bimolecular gas-phase exchange WCl₅ + SiH₂I₂ → WCl₄I + SiH₂ClI by ωB97X-D3(BJ) => length of the newly formed W–I bond in the first product 2.55 angstrom, Mayer bond order between the newly bonded W and I atoms in the first product 1.29, q_Hirshfeld(W) in product 1 0.45 e, new Si–Cl bond length in the second product 2.04 angstrom, Si-Cl Mayer BO (bond formed, product 2) 1.18, Hirshfeld atomic charge of Si in the second reaction product 0.30 e
rupture of the Si–N linkage of the SiF₂-NH moiety in a ring-shaped silicon nitride model cluster, SiF₂NH(SiH₂NH)₂, by the OH⁻ ion in water, 3 further explicit waters, etchant at 1 mol/L, associative path by ωB97M-V/SMD//B3LYP-D4 (remark: this method missed its lab check; the change with temperature is unreliable; ωB97M-V's Si-N barriers are far below those from measured etch rates) => ΔG‡ at 80 °C (maximum rise in G from the reactants or any prior minimum) 64.8 kJ/mol, log₁₀(k_TST/s⁻¹) per bond (80 °C, [etchant] = 1 M) 3.3
amorphous In-Ga-Zn oxide (In:Ga:Zn = 5:1:3), In atom (bonded to 6 O at 2.12 to 2.51 Å), defect-free, quenched sample 2 by HSE06 on r2SCAN geometries (remark: such values missed their lab check, which had only other elements; a learned potential made the glass) => ¹¹⁵In nuclear quadrupole coupling constant (C_Q) -111 MHz
Si(001) 2×1 surface, H-terminated away from the reaction site, with one Sb atom in the nearest top-layer site of the same kind not bonded to the reaction site, reaction SiH2Cl2(g) → SiH2Cl* + Cl* (dissociative adsorption) at the two atoms of one dimer (bare Si and bare Si), no H on Sb, 2.36 nm² cell by transition-state theory on r2SCAN+rVV10 (remark: this method missed its lab check on barriers) => log10(k/s⁻¹) from the adsorbed state at 800 °C 11.6, log10(k/s⁻¹) from the adsorbed state at 1000 °C 11.7
isolated neutral Be–As atom pair, lowest electronic state found, classical scattering by the repulsive part of the potential, by centre-of-mass energy by scalar-relativistic Hartree-Fock (remark: not checked against measurements) => diffusion cross section at 100 eV 2.01 Å², diffusion cross section at 300 eV 1.04 Å², diffusion cross section at 1000 eV 0.442 Å², diffusion cross section at 3000 eV 0.169 Å²
bare W(110), reaction [C2H3O2]* + AlMe3 → Me* + [C2H3O2]AlMe2* (AlMe3 = trimethylaluminium) at a full inhibitor layer of acetic acid (bound by AcOH → C2H3O2* + ½ H2; 7.4 per nm²), 1.48 nm² cell by optB88-vdW//r2SCAN+rVV10 (remark: not checked against measurements; the top may be a constrained point on the way into the layer) => transition-state energy relative to the separated reactants 1.50 eV
Al₂O₃ film on the GaN(0001) substrate, O atom (bonded to 3 Al at 1.76 to 1.85 Å; 5.2 Å into the amorphous Al2O3 from the interface at the Ga face (0001) of GaN) in a stack by PBEsol ΔSCF on HSE06 geometries (remark: atoms' shifts narrowly missed their lab check; one small model of the interface; the glass has partly ordered) => O 1s core-level shift with respect to the mean binding energy in the a-Al₂O₃ interior -0.07 eV, initial-state contribution to the O 1s core-level shift relative to the mean line inside the amorphous Al₂O₃ -0.08 eV, core-hole screening contribution to the O 1s shift with respect to the average line in the interior of the amorphous Al₂O₃ 0.01 eV
TiO₂ (rutile), (111) film clamped to the lattice of MoO2, space group C2/c, the ideal rutile cell's axes a ≤ b, single domain at 0 K and fixed strain by DFT-LDA (remark: the same calculation in r2SCAN+rVV10 missed its lab check; undoped rutile TiO2 comes out much too soft) => static relative permittivity ε_r (lowest principal value) 50.3, intermediate principal component of the diagonalized static dielectric tensor 77.1, largest principal component of the total (electronic + ionic) static dielectric tensor 149
an isolated pair of neutral In and Hg atoms, lowest electronic state found by scalar-relativistic r2SCAN => highest occupied molecular orbital (HOMO) energy at r = 2.6 Å -3.41 eV, highest occupied molecular orbital (HOMO) energy at r = 2.8 Å -3.31 eV
In-Zn-O in the amorphous phase (In:Zn at. ratio 1:1), O atom (bonded to 2 In and 3 Zn; 3.60 Å from the defect) at interstitial H (charge -1; as a hydroxyl; nearest metals Zn at 2.0 Å, In at 2.4 Å, In at 2.7 Å, In at 2.7 Å and In at 3.0 Å) by HSE06 on r2SCAN geometries (remark: such values missed their lab check; a learned potential made the glass; metals trap two of the electrons, and in HSE06 such forms are almost never as stable as charge +1) => ¹⁷O C_Q 3.27 MHz
freestanding (001)-oriented ZrO₂ thin film 6 cation layers thick, cut from the ferroelectric orthorhombic Pca2_1 phase, polar axis c, with 1 × (O²⁻ added on the positive face and O²⁻ taken off on the negative face) per 27 Å² cell, faces named by its polarization as cut by HSE06 on r2SCAN+rVV10 geometries (remark: not checked against measurements) => relative energy of the parent bulk polymorph, referenced to bulk monoclinic P21/c 62.7 meV per cation
methylated amorphous SiO₂ as a model for SiOCH, with 2.8 Si–CH₃ nm⁻² and 1.4 OH nm⁻², reaction O-H* + Ru(EtCp)2 → O-Ru(EtCp)* + EtCpH (Ru(EtCp)2 = bis(ethylcyclopentadienyl)ruthenium) at a full inhibitor layer of bis(dimethylamino)dimethylsilane (bound by SiMe2(NMe2)2 + H* → SiC4H12N* + C2H7N; 0.7 per nm²), 1.45 nm² cell, gas at 10 Pa by transition-state theory on ωB97M-V//r2SCAN+rVV10 (remark: not checked against measurements; an unconfirmed saddle; one patch of a glass that a learned potential made; the slab may have a lower form; with estimated vibrations) => base-10 logarithm of the per-site net rate in s⁻¹ at 150 °C, assuming no competing reactions -24.0, base-10 logarithm of the per-site net rate in s⁻¹ at 250 °C, assuming no competing reactions -19.3, base-10 logarithm of the per-site net rate in s⁻¹ at 350 °C, assuming no competing reactions -16.4
bare RuAl (110) substrate, C atom (bonded to 2 O, and to Ru of the surface) of intact adsorbed CO2, coverage 1.00 per nm² by PBEsol ΔSCF on r2SCAN+rVV10 geometries (remark: not checked against measurements) => C 1s binding energy shift relative to C bonded to 2 O in gas-phase CO₂, with the work function of the adsorbate-free surface added -5.56 eV
clean a-InGaZnO₄ slab, Si atom (bonded to 3 H and N, and to O of the surface) of intact adsorbed SiH3(NMe2), coverage 0.86 per nm² by HSE06 ΔSCF on r2SCAN+rVV10 geometries (remark: its lab check passed, but had no case like this; one small patch, and a learned potential made the glass; at best metastable, as a reacted form is lower) => Si 2p3/2 BE (vs. E_vac of the adsorbate-free surface, one-point calibration to experiment) 106.84 eV
N₂(a) → 2 N(a), Al₃Sc(111), Al/Sc termination by r2SCAN+rVV10//rev-vdW-DF2 (remark: the same calculation in rev-vdW-DF2 missed its lab check) => activation energy from the adsorbed reactant 0.38 eV, transition-state energy relative to the gas-phase reactant -0.56 eV
a Si dangling bond (backed by three Si) near the interface of SiO2 on Si(001) (model 3), 0.8 Å into the Si from interface 2, total charge -1, reaction: Si-H + H in a bond of the channel → bare Si + H2 by r2SCAN meta-GGA (remark: one path at one site in one model; the bonds that change differ from those named; the reactants have a lower arrangement; the products have a lower arrangement; the same calculation in HSE06 missed its lab check) => reaction energy 0.38 eV
gas-phase reaction Hf(MeCp)2(CH3)2 + SiH3OH → Hf(OSiH3)(MeCp)2(CH3) + CH4, second reactant: a molecular model of a lone silanol, in its smallest model; surface modeled: silica by PW6B95-D3(BJ)//ωB97X-D3(BJ) (remark: not checked against measurements) => enthalpy of reaction at 298 K -199.8 kJ/mol
zinc blende GaN doped with 45.8% Sc on the cation sites, stress-free, one quasi-random Ga26Sc22N48 cell by r2SCAN+rVV10 => effective coordination number of gallium 4.0, mean bond length at Ga sites 1.969 angstrom, effective coordination number of scandium 4.0, mean bond length at Sc sites 2.080 angstrom, effective coordination number of nitrogen 3.9, mean bond length at N sites 2.012 angstrom
gas-phase dissociative ionization e⁻ + SnMe2Et → SnMe2⁺ + C2H5 + 2 e⁻ by B2GP-PLYP-D3(BJ)//ωB97X-D3(BJ) (remark: not checked against measurements) => 0 K thermochemical threshold energy 9.08 eV
isolated neutral Ag–Ba atom pair, lowest electronic state found, relative to the separate atoms by scalar-relativistic PBE0 (remark: not checked against measurements) => interatomic potential energy U(r) at r = 0.35 Å 9482.6 eV, interatomic potential energy U(r) at r = 0.4 Å 6610.4 eV, interatomic potential energy U(r) at r = 0.45 Å 4774.9 eV, interatomic potential energy U(r) at r = 0.5 Å 3524.0 eV, interatomic potential energy U(r) at r = 0.6 Å 1974.3 eV, interatomic potential energy U(r) at r = 0.7 Å 1151.7 eV
Al at the bcc Mo Σ5 (210)[001] symmetric tilt GB, one solute atom per 0.89 nm² by r2SCAN meta-GGA (remark: not checked against measurements) => surface segregation energy from a substitutional site in bulk Mo, solute at its most stable site on either fracture surface (negative if bound) -1.24 eV
a single Cu adatom on Cu(111) with Al in a quarter of its top layer by r2SCAN+rVV10 (remark: the added element's arrangement is assumed) => adatom–Cu bond length (shortest) at the most stable site 2.35 angstrom, elevation above the unadsorbed surface's outermost atom at the energetically lowest site 1.68 angstrom, net Bader charge at the lowest-energy adsorption site 0.05 e, absolute Hirshfeld spin moment of the adatom at its most stable site 0.00 μ_B
polar orthorhombic (Pca21) ZrO2 with Sc on 6.25% of the cation sites and compensating vacancies on 1.56% of the O sites, stress-free, one quasi-random Zr30Sc2O63 cell, single domain, axis 1 the long one and 3 along the polarization as counted from fluorite by r2SCAN meta-GGA (remark: not checked against measurements) => piezoelectric charge constant d33 -1.5 pm/V, piezoelectric charge constant d31 -3.2 pm/V, piezoelectric charge constant d32 -2.9 pm/V, piezoelectric charge constant d15 -3.3 pm/V, piezoelectric charge constant d24 9.0 pm/V, piezoelectric strain coefficient d33,f of a laterally clamped film, along c -3.29 pm/V
excess Zn atom in non-crystalline MgAl₂O₄, charge +1, mean over cells' lowest sites by r2SCAN meta-GGA (remark: this method missed its lab check; a learned potential made the glass) => d_NN of Zn 2.04 angstrom
Si solute at the fcc Rh Σ5 (001) twist grain boundary, one solute atom per 0.72 nm² by r2SCAN meta-GGA (remark: not checked against measurements) => surface segregation energy from a substitutional site in bulk Rh, solute at its most stable site on either fracture surface (negative if bound) -0.75 eV
tetragonal LaRhSi₃ [I4mm], r2SCAN structure by HSE06 + Boltzmann transport with a constant mean free path (remark: the same calculation in r2SCAN missed its lab check) => low-field ordinary Hall constant at 295 K for a field applied along the a direction (positive if hole-like) 0.143 ×10⁻¹⁰ m³/C, weak-field ordinary Hall constant at 295 K for a c-axis field (positive if hole-like) 2.45 ×10⁻¹⁰ m³/C, ordinary Hall coefficient R_0 in the weak-field limit at 295 K, averaged over directions (negative for electron-like carriers) 0.913 ×10⁻¹⁰ m³/C
[Fe(OH)₄]- in aqueous media, tetrahedral, sextet by B3LYP-D4/C-PCM with 12 explicit outer waters => average Fe–O distance to the hydroxo ligands 1.896 angstrom, average number of hydrogen bonds donated to outer-sphere water molecules 4, mean number of H-bonds accepted by the solute from the outer waters 7
gaseous InMe3(NHMe2), name: (dimethylamine)trimethylindium by ωB97M-V without VV10//ωB97X-D3(BJ) (remark: not checked against measurements) => orientationally averaged static electronic polarizability 17.0 Å³
gas-phase reaction InMe3(OMe2) → InMe3 + Me2O by CCSD(T)//PBE0-D3(BJ) => ΔH_diss(298 K) of the bond 54.1 kJ/mol
amorphous In-Ga-Zn oxide (In:Ga:Zn = 1:3:2), Zn atom (bonded to 4 O; 3.93 Å from the defect) at an O vacancy holding one H (charge +1; as H on metal; the missing O was bonded to 3 Ga and 1 Zn; nearest metals Ga at 1.8 Å, Ga at 2.2 Å, Ga at 2.3 Å, Zn at 2.3 Å and Ga at 2.9 Å) by HSE06 on r2SCAN geometries (remark: such values missed their lab check; a learned potential made the glass) => QCC C_Q for Zn-67 24.5 MHz
SiGe (F-43m) with Ga on 6.25% of the Si sites (1.5×10²¹ cm⁻³), ordered alloy, periodic array of neutral dopants, at the undoped r2SCAN lattice, no spin-orbit coupling by TASK on r2SCAN geometries (remark: not checked against measurements) => dopant scattering strength for holes 0.36 eV from the band edge at scattering vector 0.80 Å⁻¹, as rms matrix element times cell volume 100 eV Å³
otherwise H-passivated Si(001)-2×1 surface, reaction Cl* + H* → HCl(g) (recombinative desorption) at the two atoms of one dimer (Si-Cl and Sn-H), 2.36 nm² cell by HSE06-D3(BJ)//r2SCAN+rVV10 with a CCSD(T) cluster correction (remark: not checked against measurements) => energy change of reaction, final state = separated products 2.27 eV, reaction energy to the adsorbed products, before desorption 2.00 eV, desorption energy of the volatile product 0.27 eV